Calculated properties

Q: What does G0W0@ωB97X-D3(BJ)//ωB97X-D3(BJ) give for gaseous TaCl4(OSiMe3) (name: tetrachloro(trimethylsiloxo)tantalum) (remark: not checked against measurements)?
A: The binding energy of occupied level 13 (counted from the highest, with levels of like energy grouped) is 14.1 eV, the binding energy of occupied level 14 (counted from the highest, with levels of like energy grouped) is 14.6 eV, the binding energy of occupied level 15 (counted from the highest, with levels of like energy grouped) is 14.7 eV, the binding energy of occupied level 16 (counted from the highest, with levels of like energy grouped) is 15.1 eV, the binding energy of occupied level 17 (counted from the highest, with levels of like energy grouped) is 15.4 eV and the binding energy of occupied level 18 (counted from the highest, with levels of like energy grouped) is 17.8 eV.

Q: What does G0W0@ωB97X-D3(BJ)//ωB97X-D3(BJ) give for gaseous ZrF4(NMe3) (name: tetrafluoro(trimethylamine)zirconium) (remark: not checked against measurements)?
A: The binding energy of occupied level 13 (counted from the highest, with levels of like energy grouped) is 17.6 eV, the binding energy of occupied level 14 (counted from the highest, with levels of like energy grouped) is 20.9 eV, the binding energy of occupied level 15 (counted from the highest, with levels of like energy grouped) is 24.0 eV, the binding energy of occupied level 16 (counted from the highest, with levels of like energy grouped) is 29.9 eV, the binding energy of occupied level 17 (counted from the highest, with levels of like energy grouped) is 34.6 eV and the binding energy of occupied level 18 (counted from the highest, with levels of like energy grouped) is 35.7 eV.

Q: What does G0W0@ωB97X-D3(BJ)//ωB97X-D3(BJ) give for gaseous Ru(OAc)3 (name: tris(acetato)ruthenium) (remark: not checked against measurements)?
A: The binding energy of occupied level 13 (counted from the highest, with levels of like energy grouped) is 14.6 eV, the binding energy of occupied level 14 (counted from the highest, with levels of like energy grouped) is 15.9 eV, the binding energy of occupied level 15 (counted from the highest, with levels of like energy grouped) is 16.1 eV, the binding energy of occupied level 16 (counted from the highest, with levels of like energy grouped) is 16.4 eV, the binding energy of occupied level 17 (counted from the highest, with levels of like energy grouped) is 16.4 eV and the binding energy of occupied level 18 (counted from the highest, with levels of like energy grouped) is 16.9 eV.

Task: estimate the G0W0@ωB97X-D3(BJ)//ωB97X-D3(BJ) result for gaseous PtCl2 (name: platinum dichloride) (remark: not checked against measurements).
Answer: binding energy of occupied level 13 (counted from the highest, with levels of like energy grouped) 25.2 eV and binding energy of occupied level 14 (counted from the highest, with levels of like energy grouped) 25.9 eV

Q: What does G0W0@ωB97X-D3(BJ)//ωB97X-D3(BJ) give for gaseous As(NHMe)3 (name: tris(methylamino)arsine)?
A: The binding energy of occupied level 13 (counted from the highest, with levels of like energy grouped) is 15.7 eV, the binding energy of occupied level 14 (counted from the highest, with levels of like energy grouped) is 16.6 eV and the binding energy of occupied level 15 (counted from the highest, with levels of like energy grouped) is 18.8 eV.

Task: estimate the G0W0@ωB97X-D3(BJ)//ωB97X-D3(BJ) result for gaseous V(SMe)4 (name: tetrakis(methanethiolato)vanadium) (remark: not checked against measurements).
Answer: binding energy of occupied level 13 (counted from the highest, with levels of like energy grouped) 15.0 eV, binding energy of occupied level 14 (counted from the highest, with levels of like energy grouped) 19.8 eV, binding energy of occupied level 15 (counted from the highest, with levels of like energy grouped) 23.9 eV and binding energy of occupied level 16 (counted from the highest, with levels of like energy grouped) 24.0 eV

Q: What does G0W0@ωB97X-D3(BJ)//ωB97X-D3(BJ) give for gaseous WF5Cl (name: chloropentafluorotungsten) (remark: not checked against measurements)?
A: The binding energy of occupied level 13 (counted from the highest, with levels of like energy grouped) is 37.2 eV and the binding energy of occupied level 14 (counted from the highest, with levels of like energy grouped) is 38.1 eV.

Task: estimate the G0W0@ωB97X-D3(BJ)//ωB97X-D3(BJ) result for gaseous FeBr(CO) (name: bromo(carbonyl)iron) (remark: not checked against measurements).
Answer: binding energy of occupied level 13 (counted from the highest, with levels of like energy grouped) 22.7 eV and binding energy of occupied level 14 (counted from the highest, with levels of like energy grouped) 35.7 eV

Q: What does G0W0@ωB97X-D3(BJ)//ωB97X-D3(BJ) give for gaseous Hf(NMe2)4 (name: tetrakis(dimethylamido)hafnium (TDMAH)) (remark: not checked against measurements)?
A: The binding energy of occupied level 13 (counted from the highest, with levels of like energy grouped) is 22.6 eV, the binding energy of occupied level 14 (counted from the highest, with levels of like energy grouped) is 26.8 eV and the binding energy of occupied level 15 (counted from the highest, with levels of like energy grouped) is 39.1 eV.

Task: estimate the G0W0@ωB97X-D3(BJ)//ωB97X-D3(BJ) result for gaseous MnCl(CO)5 (name: pentacarbonylchloromanganese) (remark: not checked against measurements).
Answer: binding energy of occupied level 13 (counted from the highest, with levels of like energy grouped) 23.1 eV and binding energy of occupied level 14 (counted from the highest, with levels of like energy grouped) 35.7 eV

Task: estimate the G0W0@ωB97X-D3(BJ)//ωB97X-D3(BJ) result for gaseous Ru(PF3)5 (name: pentakis(trifluorophosphine)ruthenium) (remark: not checked against measurements).
Answer: binding energy of occupied level 13 (counted from the highest, with levels of like energy grouped) 19.4 eV, binding energy of occupied level 14 (counted from the highest, with levels of like energy grouped) 19.6 eV, binding energy of occupied level 15 (counted from the highest, with levels of like energy grouped) 19.7 eV, binding energy of occupied level 16 (counted from the highest, with levels of like energy grouped) 19.7 eV, binding energy of occupied level 17 (counted from the highest, with levels of like energy grouped) 20.1 eV and binding energy of occupied level 18 (counted from the highest, with levels of like energy grouped) 22.7 eV

Q: What does G0W0@ωB97X-D3(BJ)//ωB97X-D3(BJ) give for gaseous Ni(CO)3(NCMe) (name: (acetonitrile)tricarbonylnickel) (remark: not checked against measurements)?
A: The binding energy of occupied level 13 (counted from the highest, with levels of like energy grouped) is 29.6 eV and the binding energy of occupied level 14 (counted from the highest, with levels of like energy grouped) is 34.2 eV.

Q: What does G0W0@ωB97X-D3(BJ)//ωB97X-D3(BJ) give for gaseous Si(CH2SiMe3)Cl3 (name: trichloro(trimethylsilylmethyl)silane)?
A: The binding energy of occupied level 13 (counted from the highest, with levels of like energy grouped) is 16.0 eV and the binding energy of occupied level 14 (counted from the highest, with levels of like energy grouped) is 17.4 eV.

Q: What does G0W0@ωB97X-D3(BJ)//ωB97X-D3(BJ) give for gaseous RhCp(CO) (name: carbonyl(cyclopentadienyl)rhodium) (remark: not checked against measurements; a ground state's spin is unsure)?
A: The binding energy of occupied level 13 (counted from the highest, with levels of like energy grouped) is 18.3 eV, the binding energy of occupied level 14 (counted from the highest, with levels of like energy grouped) is 22.8 eV, the binding energy of occupied level 15 (counted from the highest, with levels of like energy grouped) is 27.1 eV and the binding energy of occupied level 16 (counted from the highest, with levels of like energy grouped) is 33.8 eV.

Q: What does G0W0@ωB97X-D3(BJ)//ωB97X-D3(BJ) give for gaseous W(NtBu)2 (name: bis(tert-butylimido)tungsten) (remark: not checked against measurements; spin-contaminated)?
A: The binding energy of occupied level 13 (counted from the highest, with levels of like energy grouped) is 15.6 eV, the binding energy of occupied level 14 (counted from the highest, with levels of like energy grouped) is 17.7 eV, the binding energy of occupied level 15 (counted from the highest, with levels of like energy grouped) is 22.3 eV, the binding energy of occupied level 16 (counted from the highest, with levels of like energy grouped) is 22.8 eV and the binding energy of occupied level 17 (counted from the highest, with levels of like energy grouped) is 26.6 eV.

Q: What does G0W0@ωB97X-D3(BJ)//ωB97X-D3(BJ) give for gaseous Ir(O2CH) (name: (formato)iridium) (remark: not checked against measurements; a ground state's spin is unsure)?
A: The binding energy of occupied level 13 (counted from the highest, with levels of like energy grouped) is 16.3 eV, the binding energy of occupied level 14 (counted from the highest, with levels of like energy grouped) is 17.1 eV, the binding energy of occupied level 15 (counted from the highest, with levels of like energy grouped) is 20.3 eV, the binding energy of occupied level 16 (counted from the highest, with levels of like energy grouped) is 30.6 eV and the binding energy of occupied level 17 (counted from the highest, with levels of like energy grouped) is 33.6 eV.

Task: estimate the G0W0@ωB97X-D3(BJ)//ωB97X-D3(BJ) result for gaseous CuCl(OH) (name: chloro(hydroxo)copper) (remark: not checked against measurements).
Answer: binding energy of occupied level 13 (counted from the highest, with levels of like energy grouped) 13.9 eV, binding energy of occupied level 14 (counted from the highest, with levels of like energy grouped) 14.1 eV, binding energy of occupied level 15 (counted from the highest, with levels of like energy grouped) 14.7 eV, binding energy of occupied level 16 (counted from the highest, with levels of like energy grouped) 15.1 eV, binding energy of occupied level 17 (counted from the highest, with levels of like energy grouped) 15.3 eV and binding energy of occupied level 18 (counted from the highest, with levels of like energy grouped) 17.6 eV

Q: What does G0W0@ωB97X-D3(BJ)//ωB97X-D3(BJ) give for gaseous InMe(NEtMe) (name: (ethylmethylamido)(methyl)indium) (remark: not checked against measurements)?
A: The binding energy of occupied level 13 (counted from the highest, with levels of like energy grouped) is 19.0 eV, the binding energy of occupied level 14 (counted from the highest, with levels of like energy grouped) is 19.0 eV, the binding energy of occupied level 15 (counted from the highest, with levels of like energy grouped) is 21.0 eV, the binding energy of occupied level 16 (counted from the highest, with levels of like energy grouped) is 21.5 eV, the binding energy of occupied level 17 (counted from the highest, with levels of like energy grouped) is 23.7 eV and the binding energy of occupied level 18 (counted from the highest, with levels of like energy grouped) is 23.8 eV.

Task: estimate the G0W0@ωB97X-D3(BJ)//ωB97X-D3(BJ) result for gaseous Hf(OiPr) (name: isopropoxohafnium) (remark: not checked against measurements).
Answer: binding energy of occupied level 13 (counted from the highest, with levels of like energy grouped) 24.6 eV, binding energy of occupied level 14 (counted from the highest, with levels of like energy grouped) 30.3 eV and binding energy of occupied level 15 (counted from the highest, with levels of like energy grouped) 39.8 eV

Task: estimate the G0W0@ωB97X-D3(BJ)//ωB97X-D3(BJ) result for gaseous NbCl4(SMe) (name: tetrachloro(methanethiolato)niobium) (remark: not checked against measurements).
Answer: binding energy of occupied level 13 (counted from the highest, with levels of like energy grouped) 20.7 eV, binding energy of occupied level 14 (counted from the highest, with levels of like energy grouped) 24.5 eV, binding energy of occupied level 15 (counted from the highest, with levels of like energy grouped) 24.8 eV and binding energy of occupied level 16 (counted from the highest, with levels of like energy grouped) 25.3 eV

Q: What does G0W0@ωB97X-D3(BJ)//ωB97X-D3(BJ) give for gaseous CuH(hfac) (name: (hexafluoroacetylacetonato)hydridocopper) (remark: not checked against measurements)?
A: The binding energy of occupied level 13 (counted from the highest, with levels of like energy grouped) is 14.7 eV, the binding energy of occupied level 14 (counted from the highest, with levels of like energy grouped) is 15.0 eV, the binding energy of occupied level 15 (counted from the highest, with levels of like energy grouped) is 15.2 eV, the binding energy of occupied level 16 (counted from the highest, with levels of like energy grouped) is 15.2 eV, the binding energy of occupied level 17 (counted from the highest, with levels of like energy grouped) is 15.3 eV and the binding energy of occupied level 18 (counted from the highest, with levels of like energy grouped) is 15.5 eV.

Q: What does G0W0@ωB97X-D3(BJ)//ωB97X-D3(BJ) give for gaseous VEt4 (name: tetraethylvanadium) (remark: not checked against measurements)?
A: The binding energy of occupied level 13 (counted from the highest, with levels of like energy grouped) is 15.4 eV, the binding energy of occupied level 14 (counted from the highest, with levels of like energy grouped) is 19.7 eV and the binding energy of occupied level 15 (counted from the highest, with levels of like energy grouped) is 23.6 eV.

Q: What does G0W0@ωB97X-D3(BJ)//ωB97X-D3(BJ) give for gaseous PO(OMe)2 (name: dimethoxooxophosphorus) (remark: not checked against measurements)?
A: The binding energy of occupied level 13 (counted from the highest, with levels of like energy grouped) is 16.4 eV, the binding energy of occupied level 14 (counted from the highest, with levels of like energy grouped) is 16.6 eV, the binding energy of occupied level 15 (counted from the highest, with levels of like energy grouped) is 16.8 eV, the binding energy of occupied level 16 (counted from the highest, with levels of like energy grouped) is 17.6 eV, the binding energy of occupied level 17 (counted from the highest, with levels of like energy grouped) is 19.3 eV and the binding energy of occupied level 18 (counted from the highest, with levels of like energy grouped) is 23.1 eV.

Q: What does G0W0@ωB97X-D3(BJ)//ωB97X-D3(BJ) give for gaseous IrCl(CO)3 (name: tricarbonylchloroiridium) (remark: not checked against measurements)?
A: The binding energy of occupied level 13 (counted from the highest, with levels of like energy grouped) is 19.7 eV, the binding energy of occupied level 14 (counted from the highest, with levels of like energy grouped) is 20.1 eV, the binding energy of occupied level 15 (counted from the highest, with levels of like energy grouped) is 20.6 eV, the binding energy of occupied level 16 (counted from the highest, with levels of like energy grouped) is 23.7 eV, the binding energy of occupied level 17 (counted from the highest, with levels of like energy grouped) is 35.3 eV and the binding energy of occupied level 18 (counted from the highest, with levels of like energy grouped) is 36.3 eV.